Computed values

Task: estimate the DFT-PBE result for monoclinic CuIn2Al3O8 in Cm.
Answer: magnetization M 0.01 Bohr magnetons per atom

Task: estimate the DFT-PBE result for orthorhombic Ba2CuCr2P4 in Ibam.
Answer: magnetization M 0.00 Bohr magnetons per atom

Task: estimate the DFT-r2SCAN result for cubic RhRuZn2 in Fm-3m.
Answer: magnetization M 0.34 Bohr magnetons per atom

Q: What does DFT (LDA) give for tetragonal MnFeP in P4/nmm?
A: The magnetization M is 0.00 Bohr magnetons per atom.

Q: What does DFT-HSE06 give for TiHf2NbO8 in P2 (+1.5% uniaxial strain along [010])?
A: The magnetization M is 0.08 Bohr magnetons per atom.

Task: estimate the DFT-PBE result for L10 MnGa (at 3 gigapascals).
Answer: magnetization M 1.22 Bohr magnetons per atom

Q: What does DFT-PBEsol give for rhombohedral CrNbCSi in R3m (-0.8% (0001) biaxial strain)?
A: The magnetization M is 0.07 Bohr magnetons per atom.

Task: estimate the DFT-HSE06 result for tetragonal KCuVN2 in P-4m2.
Answer: magnetization M 0.20 Bohr magnetons per atom

Q: What does DFT-r2SCAN give for SrMnV2O8 in P21/m?
A: The magnetization M is 0.25 Bohr magnetons per atom.

Q: What does revTPSS give for hexagonal TaMn2B6 in P6/mmm (lattice fixed to that of TaMo2B6)?
A: The magnetization M is 0.57 Bohr magnetons per atom.

Q: What does PBE+U give for rhombohedral GdIn3Ga6Al in R-3c?
A: The magnetization M is 0.00 Bohr magnetons per atom.

Q: What does WC give for trigonal MnFe2Ni9 in P-3m1 (+1.5% (0001) biaxial strain)?
A: The magnetization M is 1.20 Bohr magnetons per atom.